Q: What does PBEsol give for cubic TaFe (Pm-3m) (moments at tetrahedral angles)?
A: The density of electronic states g(E) within roughly 0.4 eV on either side of the Fermi level is 1.037 states/eV per atom and the maximum atom-resolved spin moment is 0.986 Bohr magnetons.

Task: estimate the PBEsol result for Ca2NiSi3 (P-62m).
Answer: density of electronic states g(E) within roughly 0.4 eV on either side of the Fermi level 0.373 states/eV per atom

Task: estimate the r2SCAN result for Mn5Ir (Cmmm).
Answer: density of electronic states g(E) within roughly 0.4 eV on either side of the Fermi level 0.642 states/eV per atom, arithmetic mean of the Voigt and Reuss shear moduli 71.45 GPa, Young's modulus E in the Hill approximation 174.9 GPa, maximum atom-resolved spin moment 3.857 Bohr magnetons, polycrystalline Poisson's ratio ν (Hill average) 0.224 and longitudinal sound speed in the polycrystalline material 4.692 km/s

Q: What does PBEsol give for monoclinic Nb2MoAl12 (Cm) (uniaxially strained by +0.5% along [010])?
A: The density of electronic states g(E) within roughly 0.4 eV on either side of the Fermi level is 0.458 states/eV per atom, the total energy per atom referenced to zero strain is 0.203 meV per atom and the uniaxial stress (tension positive) is 0.934 GPa.

Task: estimate the r2SCAN result for tetragonal UOsGa5 (P4/mmm).
Answer: density of electronic states g(E) within roughly 0.4 eV on either side of the Fermi level 0.588 states/eV per atom and maximum atom-resolved spin moment 2.332 Bohr magnetons

Q: What does rev-vdW-DF2 give for orthorhombic ZrCoSi (Pnma) ((010) plane strained biaxially by +2.4%, remaining dimensions unchanged)?
A: The density of electronic states g(E) within roughly 0.4 eV on either side of the Fermi level is 0.737 states/eV per atom.

Task: estimate the mBEEF result for monoclinic Ba4Ru2SO7 (C2/m).
Answer: density of electronic states g(E) within roughly 0.4 eV on either side of the Fermi level 0.543 states/eV per atom

Q: What does SOGGA give for tetragonal UAuSb2 (P4/nmm) (biaxially strained by +3% in the (001) plane)?
A: The density of electronic states g(E) within roughly 0.4 eV on either side of the Fermi level is 1.728 states/eV per atom and the maximum atom-resolved spin moment is 2.193 Bohr magnetons.

Q: What does r2SCAN give for triclinic AgAu5In4Sb4 (P-1) (biaxially strained by +1% in the (100) plane)?
A: The density of electronic states g(E) within roughly 0.4 eV on either side of the Fermi level is 0.370 states/eV per atom, the total energy per atom referenced to zero strain is 1.408 meV per atom and the mean biaxial stress (tension positive) is 0.910 GPa.

Task: estimate the LDA result for V2MoO8 (C2/m).
Answer: density of electronic states g(E) within roughly 0.4 eV on either side of the Fermi level 0.177 states/eV per atom

Q: What does PBEsol give for trigonal Co9AuSn2 (P-3m1)?
A: The density of electronic states g(E) within roughly 0.4 eV on either side of the Fermi level is 1.360 states/eV per atom, the spin polarization near the Fermi level is -69.19 % and the maximum atom-resolved spin moment is 1.835 Bohr magnetons.

Task: estimate the r2SCAN result for MoWPt4Si6 (Pm) (-2% biaxial strain in the (001) plane).
Answer: density of electronic states g(E) within roughly 0.4 eV on either side of the Fermi level 0.202 states/eV per atom, total energy per atom referenced to zero strain 15.97 meV per atom and mean biaxial stress (tension positive) -8.707 GPa

Q: What does rSCAN give for monoclinic Cu2SiSe3 (Cm) (ordered Cm structure with 50% unlike-atom pairs)?
A: The density of electronic states g(E) within roughly 0.4 eV on either side of the Fermi level is 0.252 states/eV per atom.

Q: What does r2SCAN give for hexagonal HfZrCu2Ga2 (P-6m2)?
A: The density of electronic states g(E) within roughly 0.4 eV on either side of the Fermi level is 0.622 states/eV per atom.

Task: estimate the HISS result for hexagonal MnGa2Al6 (P-62m) (ordered P-62m structure with 67% unlike-atom pairs) (remark: not the ground state; doubtful).
Answer: density of electronic states g(E) within roughly 0.4 eV on either side of the Fermi level 0.241 states/eV per atom

Q: What does PBEsol give for cubic SnTe2 (Pa-3) (remark: doubtful)?
A: The density of electronic states g(E) within roughly 0.4 eV on either side of the Fermi level is 0.569 states/eV per atom.

Q: What does HSE06 give for VO (P63mc)?
A: The density of electronic states g(E) within roughly 0.4 eV on either side of the Fermi level is 0.764 states/eV per atom and the relative total energy (R-3m phase taken as zero) is 89.16 meV per atom.

Q: What does r2SCAN give for monoclinic Zr7TaSi8 (Cm)?
A: The density of electronic states g(E) within roughly 0.4 eV on either side of the Fermi level is 0.324 states/eV per atom.

Q: What does HSE06 give for orthorhombic Ti6Nb3FeRu2 (Cmmm) (uniaxially strained by -3% along [100])?
A: The density of electronic states g(E) within roughly 0.4 eV on either side of the Fermi level is 0.555 states/eV per atom, the total energy per atom referenced to zero strain is 6.040 meV per atom and the uniaxial stress (tension positive) is -4.592 GPa.

Q: What does PBEsol give for tetragonal MnAuLi (I4mm) (parallel magnetic moments)?
A: The density of electronic states g(E) within roughly 0.4 eV on either side of the Fermi level is 0.404 states/eV per atom, the spin polarization near the Fermi level is -31.08 % and the maximum atom-resolved spin moment is 3.840 Bohr magnetons.

Q: What does rev-vdW-DF2 give for tetragonal CuSn3O4 (P4mm) (biaxially strained by -2% in the (001) plane)?
A: The density of electronic states g(E) within roughly 0.4 eV on either side of the Fermi level is 0.186 states/eV per atom, the total energy per atom referenced to zero strain is 8.617 meV per atom and the mean biaxial stress (tension positive) is -4.118 GPa.

Task: estimate the r²SCAN-L result for Si7C6Ge (R3m).
Answer: density of electronic states g(E) within roughly 0.4 eV on either side of the Fermi level 0.130 states/eV per atom

Task: estimate the PBEsol result for monoclinic Fe2Mn (C2/m) (uniaxially strained by +3% along [010]).
Answer: density of electronic states g(E) within roughly 0.4 eV on either side of the Fermi level 1.183 states/eV per atom, maximum atom-resolved spin moment 1.428 Bohr magnetons, total energy per atom referenced to zero strain 7.351 meV per atom and uniaxial stress (tension positive) 7.671 GPa

Q: What does HSE06+D3(BJ) give for trigonal TiWS3Se (P3m1)?
A: The density of electronic states g(E) within roughly 0.4 eV on either side of the Fermi level is 0.147 states/eV per atom.